DFT results

crystal, space group, theory, result
tetragonal ordered Sr₀.₂₅Ca₀.₇₅Lu₂O₄ (110) surface, "P4̄m2, tetragonal", DFT (r2SCAN), E_vac − E_VBM 4.8 eV
monoclinic Ag₁₆BaIn₁₆S₁₅Se₁₆, "P2, monoclinic", HSEsol, mean atomic volume 26 Å³ per atom